Computed values

crystal & case & method & remark & equilibrium trap charge state with the Fermi level at E$_v$ of GaAs [e] & lowest-energy charge state with the Fermi level at the GaAs CBM [e] \\
\hline
As-vacancy defect near the interface between HfO$_2$ and GaAs(110) & 7.1 Å into the GaAs from interface 1, the upper (110) face of GaAs against HfO$_2$, site bonded to 4 Ga & TASK & one site in one model; shallow levels aren't counted; the defect moves or rebonds away from this site & 1 & -3 \\
As vacancy near the Al$_2$O$_3$/Ga-terminated GaAs(001) interface & depth 4.7 Å into GaAs from interface 1 (top cation-terminated GaAs(001)/Al$_2$O$_3$ interface), bonded to 4 Ga & DFT (r2SCAN) & one site in one model; shallow levels aren't counted; the defect moves or rebonds away from this site & 1 & -3 \\